Calculated properties

According to MACE-MPA-0 (machine-learned potential), a free-standing 2D crystal of SnZrSe₂Te₂ (biaxial strain ε∥ = +3%) has a ΔE vs. the undeformed cell of 14.50 meV/atom and a mean normal membrane stress (tension positive) of 1.552 N/m.
According to PBE, a free-standing 2D crystal of LaLuTe₆ (biaxial strain ε∥ = +1.2%) has a ΔE vs. the undeformed cell of 4.006 meV/atom and a mean normal membrane stress (tension positive) of 2.043 N/m.